DFT results

| compound | symmetry | system | method | remark | result |
|---|---|---|---|---|---|
| zinc-blende gallium(III) arsenide | - | arsenic–gallium divacancy, charge -1, spin 1/2, about Cs symmetry, nucleus: As with 4 Ga at 2.45 to 2.47 Å, 2.47 Å from the atom with the most spin | r²SCAN on HSE06 geometries | this charge is never the stable one | quadrupole coupling eQVzz/h of ⁷⁵As -17.4 MHz; net spin on the atom (in its Voronoi cell) 0.054 electrons |
| ordered Hf0.5Zr0.5O2 | Pc | nitrogen on the oxygen site, polar orthorhombic phase, Hf and Zr in alternate (001) planes, charge +2, spin 1/2, on the O site with 2 Hf and 1 Zr at a mean 2.11 Å, about C1 symmetry, nucleus: Hf with 6 O at 1.99 to 2.29 Å and 1 N at 2.10 Å, 2.1 Å from the atom with the most spin | DD-PBE0 on HSE06 geometries | - | net spin on the atom (in its Voronoi cell) 0.001 electrons |
| clean (100) face of TiN versus amorphous Si3N4 carrying 4.3 NH2 and 4.3 NH groups per square nanometer | - | initial uptake of tricarbonyl(trimethylenemethane)ruthenium after the inhibitor pyridine (100 Pa; a full layer wherever it stays), precursor pressure at the surface 10 Pa | transition-state theory on rev-vdW-DF2//r²SCAN+rVV10 (no better than guessing on published processes) | this method missed its lab check on sticking probabilities; first steps on ideal surfaces, not a film's selectivity; one patch of a glass that a learned potential made; the limits are for a further step that takes 1 s or no time; the slab has a lower form; this approach missed its lab check on selectivity; uptake on TiN(100) is rough | lower limit of log10 of the uptake rate on TiN(100) over that on Si3N4 (150 °C) -21.0; lower limit of log10 of the uptake rate on TiN(100) over that on Si3N4 (250 °C) -19.5; lower limit of log10 of the uptake rate on TiN(100) over that on Si3N4 (350 °C) -18.5; upper limit of log10 of the uptake rate on TiN(100) over that on Si3N4 (150 °C) -9.0; upper limit of log10 of the uptake rate on TiN(100) over that on Si3N4 (250 °C) -6.3; upper limit of log10 of the uptake rate on TiN(100) over that on Si3N4 (350 °C) -5.6 |
| gas-phase reaction [Y(SMe)3]2 → 2 Y(SMe)3 | - | - | a collision-limit estimate on ωB97M(2)//PBE0-D3(BJ) | not checked against measurements | log10 of an upper bound on the high-pressure rate constant in s⁻¹ (200 °C) -14.6; log10 of an upper bound on the high-pressure rate constant in s⁻¹ (300 °C) -8.7; log10 of an upper bound on the high-pressure rate constant in s⁻¹ (400 °C) -4.5 |
| Si substituting for Co at the coincidence interface of B20 CoSi(001) with Ti(0001) | - | one antisite defect in every 1.15 nm², 6:15 surface cells coincident, 0° twist, Ti lattice strained by 3.4% and -0.5% | DFT-r2SCAN | not checked against measurements; an idealized interface, with no sites tried inside the Ti; the partner has distorted; a lower, rearranged form isn't counted; may not be fully relaxed; the host has moments that may be an artifact; the interface was relaxed in a higher electronic state; the conductor would break within itself first | free-surface segregation energy from a substitutional site in bulk CoSi (negative if bound) (antisite atom on the Ti fracture surface) -2.96 eV |
| bare ruthenium(0001) | - | reaction Ru(EtCp)(dmpd) → C14H19Ru* + H* (by C-H scission; Ru(EtCp)(dmpd) = (2,4-dimethylpentadienyl)(ethylcyclopentadienyl)ruthenium) at a full inhibitor layer of acetic acid (bound by AcOH → C2H3O2* + ½ H2; 7.6 per nm²), less one molecule per cell,, cell footprint 1.57 nm², gas pressure set to 10 Pa | transition-state theory on rev-vdW-DF2//r²SCAN+rVV10 | not checked against measurements; with estimated vibrations | Arrhenius activation energy of the reaction from the adsorbed state (250 °C) 1.61 eV; log10 of the rate constant of the reaction from the adsorbed state in s⁻¹ (250 °C) -1.5; log10 of the reaction probability per collision (250 °C) -17.1 |
| rutile-phase TiO2 | - | (111)-oriented C2 film, biaxial misfit strain u_m = +0.5%, parent rutile cell axes ordered a ≤ b | DFT-PBEsol | not checked against measurements; its symmetry isn't settled | lattice constant a 4.609 Å; lattice constant b 4.609 Å; lattice constant c 2.939 Å; volume per formula unit 31.22 Å³; largest deviation of a cell angle from 90° 0.3 degrees |
| calcium- and zirconium-codoped wurtzite GaN, with 8.33% and 8.33% of cation sites occupied, respectively | - | fully relaxed, single Ga40Ca4Zr4N48 SQS | r²SCAN+rVV10 | - | effective coordination number of N 3.8; mean bond length of N 1.970 Å |
| rhombohedral germanium monotelluride | - | ruthenium interstitial | r²SCAN+rVV10 with HSE06 band edges | a lower state may be missing; spin-orbit coupling matters here, and is left out; less sure for a partly filled d or f shell; this method missed its lab check | transition level above valence band (+1/0) 0.02 eV; transition level below conduction band (+1/0) 0.70 eV |
| gaseous ZrOCl2 | - | name: dichlorooxozirconium | binary-encounter-Bethe (BEB) theory on Hartree-Fock orbitals with an ωB97M-V threshold | not checked against measurements; Hartree-Fock's electronic state may differ from DFT's | peak total electron-impact ionization cross section 11.3 Å²; electron energy at the peak of the ionization cross section 76 eV |
| bare Ge(100) in the p(2×2) buckled-dimer reconstruction | - | surface Ge atom (bonded to 3 Ge, and to Hf of the adsorbate; 0.3 Å below the adsorbate-free surface's top heavy atom) beside intact adsorbed HfCl4, coverage 0.78 × 10¹⁴ cm⁻² | PBEsol ΔSCF on r²SCAN+rVV10 geometries | its lab check passed, but had no case like this; a 3p hole stands in for the 3d one | core-level Ge 3d5/2 binding energy (from the vacuum level of the adsorbate-free surface, calibrated to one measured line) 33.53 eV; core-level Ge 3d5/2 binding-energy shift (relative to the substrate's own line) -0.29 eV |
| bare RuAl(110) | - | F atom (bonded to 2 Al of the surface) of reacted SF6 (split into F3S (on Ru), 2 × F (on Al and Ru) and F (on Al)), coverage 1.00 per nm² | r²SCAN+rVV10 | other products may be lower | shortest bond length F-Al (to the surface) 1.89 Å; longest bond length F-Al (to the surface) 1.96 Å; height above the adsorbate-free surface's top heavy atom 1.4 Å |
| isolated neutral B–Rb diatomic system | - | lowest potential curve found, separated-atom asymptote set to zero | scalar-relativistic PBE0 | not checked against measurements | interaction energy (0.9 Å apart) 69.73 eV; interaction energy (1 Å apart) 45.14 eV; interaction energy (1.1 Å apart) 29.34 eV; interaction energy (1.2 Å apart) 19.29 eV; interaction energy (1.3 Å apart) 12.91 eV; interaction energy (1.4 Å apart) 8.798 eV |
| gas-phase ion-pair formation e⁻ + W(C2Me2)(CO)4 → W(CO)4⁻ + MeC≡CMe⁺ + e⁻ | - | C2Me2: 2-butyne | ωB97M-V//ωB97X-D3(BJ) | not checked against measurements | thermochemical threshold energy at 0 K 9.92 eV |
| silanol-terminated SiO2(101) in the α-cristobalite structure, α_OH = 4.9 OH/nm² (single silanols only) | - | reaction O-H* + BBr3 → O-BBr2* + HBr (first ligand exchange), 1.63 nm² simulation cell | transition-state theory on r²SCAN+rVV10 | this method missed its lab check on barriers | log10 of the rate of crossing the barrier in s⁻¹ (from the gas at 1 Torr, per free site, 300 °C) 4.3; log10 of the rate of crossing the barrier in s⁻¹ (from the gas at 1 Torr, per free site, 400 °C) 3.7; log10 of the rate constant of crossing the barrier in s⁻¹ (from the adsorbed state, 100 °C) 9.2; log10 of the rate constant of crossing the barrier in s⁻¹ (from the adsorbed state, 200 °C) 9.9; log10 of the rate constant of crossing the barrier in s⁻¹ (from the adsorbed state, 300 °C) 10.3; log10 of the rate constant of crossing the barrier in s⁻¹ (from the adsorbed state, 400 °C) 10.6 |
| amorphous In-Ga-Zn-O (In:Ga:Zn = 1:2:1) | - | O atom (neighbours Ga at 1.81 Å (which has 4 O), Ga at 1.92 Å (5 O), In at 2.19 Å (6 O); 1.67 Å from the defect) at an O vacancy (charge +2; the missing O was bonded to 3 Ga; nearest metals Ga at 2.0 Å, Ga at 2.1 Å, Ga at 2.2 Å, Zn at 2.7 Å and Zn at 3.1 Å), broadening of 1 eV, energy axis shifted so the ZnO peak matches experiment | r²SCAN with half a core hole | such values missed their lab check; a learned potential made the glass | onset of the O K-edge absorption (where the cross-section reaches 0.25 Mb) 532.43 eV; centroid of the O K-edge absorption (over 528 to 548 eV) 538.90 eV; peak energy of the O K-edge absorption (1st of 4 peaks) 534.5 eV; peak energy of the O K-edge absorption (2nd of 4 peaks) 540.1 eV; peak energy of the O K-edge absorption (3rd of 4 peaks) 542.8 eV; peak energy of the O K-edge absorption (4th of 4 peaks) 547.3 eV |
| Al2O3 | R-3c | corundum-type structure, in hydrostatic tension | DFT-r2SCAN | - | stiffness of the softest long-wavelength acoustic wave (at 6% mean linear strain) 47.7 GPa; stiffness of the softest long-wavelength acoustic wave (at 8% mean linear strain) 20.2 GPa |
| CH2CH2CH2CH2CH2 ring adsorbed on Mo(111) | - | - | optB88-vdW//rev-vdW-DF2 | the same calculation in rev-vdW-DF2 missed its lab check on binding energies | harmonic free energy of adsorption at 10 Pa (200 °C) 0.49 eV; harmonic free energy of adsorption at 10 Pa (300 °C) 0.72 eV; harmonic free energy of adsorption at 10 Pa (400 °C) 0.94 eV |
| the reaction PF3* → PF2* + F* on Si-terminated NiSi2(111) | - | - | harmonic transition-state theory on RPBE//rev-vdW-DF2 | the reactant is unbound in this method, so this means little | log10 of the forward rate constant in s⁻¹ (200 °C) 3.4; log10 of the forward rate constant in s⁻¹ (300 °C) 4.9; log10 of the forward rate constant in s⁻¹ (400 °C) 6.0 |
| diamond cubic Si | Fd-3m | Ag on Si's site next to interstitial H, net spin 1 μB at charge -1 and 0 μB at charge -2 | DFT-r2SCAN | one charge would lose its carrier to a band; this level is far from its measurements | mass-weighted displacement ΔQ between the charge states (-1/-2) 1.37 amu^½ Å; largest displacement of an atom between the charge states (-1/-2) 0.08 Å |
| cubic BAs | F-43m | Cr on B's site, charge +1, 2 unpaired electrons, no free-carrier scattering, 1e20 defects/cm³ | HSE06 (partly with r²SCAN force constants) + T-matrix and Boltzmann transport | the same calculation in r2SCAN missed its lab check on dopants that give free carriers; leaves out scattering by the defect's spin or reorientation; from a small supercell, whose images affect the defect strongly | mean phonon-defect scattering rate from the mass change alone (1.5 THz) 0.070 ns⁻¹; mean phonon-defect scattering rate from the mass change alone (2 THz) 0.25 ns⁻¹; mean phonon-defect scattering rate from the mass change alone (3 THz) 1.8 ns⁻¹; mean phonon-defect scattering rate from the mass change alone (4 THz) 12 ns⁻¹; mean phonon-defect scattering rate from the mass change alone (6 THz) 15 ns⁻¹; mean phonon-defect scattering rate from the mass change alone (8 THz) 5.9 ns⁻¹ |
| a-Si3N4 slab terminated by NH2 (4.3 nm⁻²) and NH (4.3 nm⁻²) | - | reaction N-H* + Hf(MeCp)2Me(OMe) → N-Hf(MeCp)2Me* + MeOH (Hf(MeCp)2Me(OMe) = methoxo(methyl)bis(methylcyclopentadienyl)hafnium) at a full inhibitor layer of acetic acid (bound by AcOH + NH2* → C2H3O2* + NH3; 4.3 per nm²), 1.16 nm² periodic slab model | HSE06-D3(BJ)//r²SCAN+rVV10 | not checked against measurements; a spectator ligand has slipped on or left its metal; its edge-sharing tetrahedra may be unusually reactive; one patch of a glass that a learned potential made; the slab has a lower form | transition-state energy (relative to the separated reactants) 1.63 eV; activation barrier (from the adsorbed state) 2.50 eV; shift of the transition-state energy by the inhibitor (inhibited less uninhibited surface, each at its best site) 1.88 eV; reaction energy (from the separated reactants to the adsorbed products) 1.27 eV; reaction energy (from the separated reactants to the separated products) 1.91 eV |
| the Σ33 (441)[1-10] symmetric tilt grain boundary in bcc Ta | - | - | DFT-r2SCAN | not checked against measurements; may depend on the cell's size | work of separation 4.25 J/m² |
| amorphous-phase LaAlO3 | - | reaction La-O + NH3 → La-NH2 + H-O of one molecule with one La-O bond, at one 2.37 Å bond picked for a low product, with the attacked La bonded to 6 O, and the leaving O to 4 La at angles of 96°, 115° and 138° to the bond | PBE0-D3(BJ) on r²SCAN+rVV10 geometries | barely checked against measurements; a learned potential made the glass; other bonds change too; probably about 0.2 eV too low, to judge by coupled cluster on molecules; the search is unsure in glasses with a metal; includes the molecule's move from another atom, where it may react more easily; the attacked bond doesn't fully break | activation barrier (from the molecule's lowest state beside the bond) 1.87 eV |
| bare W(110) | - | reaction Mo(CO)6 → Mo(CO)5* + CO* at a full inhibitor layer of hexafluoroacetylacetone (enol) (bound by Hhfac → C5HO2F6* + ½ H2; 2.0 per nm²), 1.48 nm² cell, gas at 10 Pa | transition-state theory on rev-vdW-DF2//r²SCAN+rVV10 | not checked against measurements; from a constrained structure, not a true saddle; the inhibitors move aside, over an unknown barrier; the top may be a constrained point on the way into the layer; with estimated vibrations | Arrhenius activation energy of the reaction from the adsorbed state (250 °C) 0.91 eV; log10 of the rate constant of the reaction from the adsorbed state in s⁻¹ (250 °C) 4.7; log10 of the reverse rate constant in s⁻¹ (250 °C) 3.1; log10 of the forward rate per site in s⁻¹, ignoring the reverse reaction (250 °C) -5.6 |
| interstitial H atom in the vicinity of the a-HfO2/a-Al2O3 interface | - | site in a-Al2O3 at 0.8 Å from interface no. 2, bound to 1 O in the +1 state and to 2 Hf in the -1 state | HISS | one site in one model; a metastable level in HSE06; the H stays a proton, with its electrons on the stack's own atoms; a charge may be bound only by the small cell; its depth differs with its charge; the same calculation in HSE06 missed its lab check | transition level above valence band of amorphous HfO2 (+1/0) 5.58 eV |
| the gas-phase reaction SiHCl3 + HF → SiHFCl2 + HCl | - | - | ωB97M(2)//PBE0-D3(BJ) | - | reaction enthalpy at 298 K -49.9 kJ/mol |
| c-boron nitride | - | phosphorus on the boron site, charge +2, defect conc. 1E20 cm-3, w/o free-carrier scattering | HSE06 (partly with r²SCAN force constants) + T-matrix and Boltzmann transport | the same calculation in r2SCAN missed its lab check on dopants that give free carriers; the defect's scattering is probably a little low | lattice thermal conductivity at 200 K 1090 W/(m K); lattice thermal conductivity at 400 K 415 W/(m K); lattice thermal conductivity at 600 K 318 W/(m K) |
| InGaZnO4 (IGZO) | P2/m | Fe_i diffusion, with its cations ordered, path: the lowest for long-range travel along one line, charge +3 | DFT-r2SCAN | not checked against measurements | migration barrier 1.19 eV; migration volume (positive if pressure raises the barrier) 0.3 Å³ |
| threefold-coordinated Si atom bonded to two Ge and one O close to the interface between a HfO2/SiO2 bilayer and Si0.75Ge0.25(001) epitaxially strained to Si | - | 0.4 Å into the Si0.75Ge0.25 from interface 4, the lower (001) face of Si0.75Ge0.25 against SiO2, total charge 0, reaction: Si-H + H2O → Si-OH + H2 | HISS | one path at one site in one model; more than one step, with one saddle converged; the products have a lower arrangement; not checked against measurements | reverse barrier 1.58 eV |
| zinc-blende gallium antimonide | F-43m | phosphorus on the gallium site | DFT-HSE06 | an unsure finite-size correction; a charge may not be stable; spin-orbit coupling matters here, and is left out | transition level above valence band (+2/+1) 0.20 eV; transition level below conduction band (+2/+1) 0.68 eV |
| O vacancy in a sandwich of amorphous HfO2 between TiN(001) electrodes | - | 2.0 Å from the outermost atomic plane of the electrode at interface 1, coordinated by 2 Hf and 1 Ti, 8.6×10¹³ cm⁻² | DFT-HSE06 | one site in one model; not checked against measurements | formation energy at the electrode's Fermi level (against O2 molecules) 5.72 eV; scavenging energy to move this site's O into the electrode (negative if favourable) (between the electrode's inner atoms) 7.38 eV; scavenging energy to move this site's O into the electrode (negative if favourable) (in a vacancy of N that the electrode already has) 1.69 eV; energy to move this site's O to the nearer interface (negative if favourable) 1.72 eV |